DFT results

AgAuRb₂Te₂ (C2/m), on the lattice of Rb2AuAgSe2
functional: optB88-vdW
computed band gap: 1.15 eV